{"compound": "RuI2(CO)3 → RuI(CO)3 + I (gas phase)", "method": "ωB97M-V//ωB97X-D3(BJ)", "remark": "not checked against measurements", "bond strength (BDE, 0 K) [eV]": 1.85}
{"compound": "the gas-phase dissociation AlMe2(dmp) → AlMe(dmp) + CH3", "system": "dmp: 3-dimethylaminopropyl", "method": "r2SCAN-D4//ωB97X-D3(BJ)", "remark": "not checked against measurements", "bond strength (BDE, 0 K) [eV]": 3.36}